Q: What does r2SCAN+rVV10 give for the ligand transfer F* + GaCl3 → Cl* + GaFCl2, which hands Cl to a top Al atom (originally bonded to 3 O and 3 F) on fluorinated α-Al$_{2}$O$_{3}$(0001) with 15.3 F/nm² (1.37 nm^2 surface supercell)?
A: The zero-point correction to the activation barrier (from the adsorbed state) is -0.01 eV, the zero-point correction to the transition-state energy (relative to the separated reactants) is 0.00 eV and the zero-point correction to the adsorption energy before reaction is 0.01 eV.

Q: What does ωB97M-V//r2SCAN+rVV10 give for the ligand transfer Cl* + Al(CH3)3 → CH3* + AlCl(CH3)2, which hands CH3 to a top Cu atom (originally bonded to 3 Cl) on CuCl(110) slab (1.60 nm^2 surface supercell) (remark: r2SCAN+rVV10 missed its lab check on barriers; no saddle was found; the product has a lower form; the whole slab distorted, so it may not be the real surface)?
A: The activation barrier (from the adsorbed state) is 1.74 eV.

Task: estimate the DFT (r2SCAN) result for a Ga atom (bonded to 5 O; 2.75 Å from the defect) at interstitial H (charge +1; as a hydroxyl; nearest metals Ga at 2.3 Å, Ga at 2.6 Å, Ga at 2.7 Å, Ga at 2.7 Å and Ga at 2.9 Å) in non-crystalline Ga$_{2}$O$_{3}$ (remark: such values missed their lab check; a learned potential made the glass).
Answer: quadrupole coupling C_Q of ⁷¹Ga 18.5 MHz and field-gradient asymmetry η 0.28

Q: What does r2SCAN with half a core hole give for an O atom (neighbours Ga at 1.89 Å (which has 5 O), Ga at 1.89 Å (5 O), In at 2.17 Å (6 O)) in amorphous indium gallium oxide with an atomic In:Ga ratio of 1:1 (non-defective cell, melt-quench realization 8, spectrum broadened by 1 eV, photon energies calibrated using the experimental ZnO peak) (remark: not checked against measurements; a learned potential made the glass)?
A: The peak cross-section of the O K-edge absorption (1st of 3 peaks) is 1.11 Mb, the peak cross-section of the O K-edge absorption (2nd of 3 peaks) is 0.70 Mb and the peak cross-section of the O K-edge absorption (3rd of 3 peaks) is 1.11 Mb.

Q: What does scalar-relativistic r2SCAN give for a two-atom system of uncharged Ta and Pb in free space (energetically most favorable electronic state identified)?
A: The highest occupied orbital energy (1.6 Å apart) is -4.30 eV, the highest occupied orbital energy (1.8 Å apart) is -4.71 eV, the highest occupied orbital energy (2 Å apart) is -4.82 eV, the highest occupied orbital energy (2.2 Å apart) is -4.75 eV and the highest occupied orbital energy (2.4 Å apart) is -4.42 eV.

Task: estimate the DFT (r2SCAN) result for boron interstitial near the heterointerface of an amorphous Al$_{2}$O$_{3}$ film on amorphous InGa$_{3}$Zn$_{2}$O$_{8}$ (1.4 Å into the amorphous InGa3Zn2O8 from interface 2, bonded to 4 O at charge +3, bonded to 1 Ga + 2 O at charge +1, Fermi level at the VBM of amorphous InGa3Zn2O8, against α-rhombohedral B) (remark: one site in one model; includes a wider rearrangement of the stack; not checked against measurements).
Answer: formation energy (charge +2) -3.23 eV

Task: estimate the r2SCAN+rVV10 result for the band of the C-C stretch of CH3 bonded to C (mixed with the rock of CH3 bonded to C; one mode per cell) at the reacting site before the step O-H* + O-Ru(EtCp)* → (O)2Ru* + EtCpH (earlier: Ru(EtCp)(dmpd) binds at O-H and loses dmpd as Hdmpd; dmpd = 2,4-dimethylpentadienyl) on a-SiO$_{2}$ surface at a coverage of 4.1 OH/nm² (supercell cross-section 1.5 nm²) (remark: such values missed their lab check in r2SCAN+rVV10; one small patch, and a learned potential made the glass).
Answer: harmonic wavenumber 989 cm-1 and harmonic wavenumber with D in place of H 771 cm-1

Task: estimate the r2SCAN with semicore states result for an O atom (bonded to 3 In at 2.04 to 2.07 Å) in a-InGaZnO (In:Ga:Zn = 1:2:1) (sample 8, generated by quenching, no defect introduced) (remark: such values missed their lab check; a learned potential made the glass).
Answer: quadrupole coupling C_Q of ¹⁷O 3.77 MHz